First-principles data

SiGe (F-43m), Si PKA, 144-atom simulation box at 0 K, individual trajectory at recoil energy 10.9 eV, 4 bonded Ge neighbours, impulse along [0.34 0.92 -1] at 49° to the direction towards one of them, Si atom 3.8 Å forward along the recoil axis and 1.0 Å off it
functional: RPBE on r²SCAN geometries
remark: not checked against measurements
E_stored (relaxed defect configuration): 5.64 eV

N2 on the mixed nickel/silicon-terminated NiSi (111) surface
functional: rev-vdW-DF2
ΔZPE of adsorption: 0.06 eV
Bader charge on the adsorbate (net): -2.27 e
adsorbate-induced work function change, one adsorbate per 1.16 nm²: 0.10 eV
wavenumber of the stiffest harmonic adsorbate mode: 942 1/cm

pristine Ir(111), C atom (bonded to 3 H and C; C-C 1.52 Å) of intact adsorbed Ru(EtCp)2, surface coverage 0.98 nm⁻²
functional: PBEsol ΔSCF on r²SCAN+rVV10 geometries
remark: its lab check passed, but had no case like this; partly dissociated, with a bond stretched by over 18%; at best metastable, as a reacted form is lower; the hole is probably overscreened in this small cell
E_B(C 1s) (E_F = 0, calibrated to one experimental line): 284.58 eV

gaseous Ga2(mmp)2Cl4 in the saturated vapor over solid Ga2(mmp)2Cl4, molecular crystal, space group P21/c, 2 formula units per primitive cell
functional: rev-vdW-DF2
remark: this method missed its lab check on differences between like compounds; melting and decomposition are ignored; this method overstates metal-organics' vapor pressures, on average over tenfold; this functional's sublimation energies depend on the pseudopotentials
mole fraction at the temperature giving a vapor pressure of 1 Torr: 0.95

Al2O3 film on the Al0.25Ga0.75N(0001) substrate, O atom (bonded to 3 Al at 1.86 to 1.91 Å; 2.4 Å from the defect's centre; 1.3 Å into the amorphous Al2O3 from the interface at the N face (000-1) of Al0.25Ga0.75N) at an O vacancy (charge +2; 3.2 Å into the amorphous Al2O3 from the interface at the N face (000-1) of Al0.25Ga0.75N) in a stack
functional: PBEsol ΔSCF on HSE06 geometries
remark: atoms' shifts narrowly missed their lab check; one small model of the interface; the glass has partly ordered; includes a wider rearrangement of the stack; atoms move off their sites
final-state contribution to the O 1s core-level shift relative to the same atom without the defect: -0.04 eV

4H-SiC, F_C–P_Si, 4H polytype, charge +1, spin 1/2, on the hexagonal site of Si and the quasi-cubic site of C, about C1 symmetry, nucleus: F with 2 Si at 1.77 Å, part of the defect, 2.58 Å from the atom with the most spin
functional: r²SCAN on HSE06 geometries
∫(ρ↑ − ρ↓) dV over the atom's Voronoi cell: 0.070 electrons

the Σ5 (210)[001] symmetric tilt grain boundary in fcc Al
functional: RPBE
remark: not checked against measurements
separation energy: 1.36 J/m2

ZrO2 in the tetragonal P42/nmc phase with 3.12% aluminum and 3.12% tantalum substitution on the cation sublattice, fully relaxed Zr30AlTaO64 supercell, one special quasi-random structure
functional: DFT (PBEsol)
remark: not checked against measurements
min(a_pc, b_pc, c_pc): 5.058 angstrom
b_pc (a_pc ≤ b_pc ≤ c_pc): 5.060 angstrom
length of the longest pseudocubic cell edge: 5.183 angstrom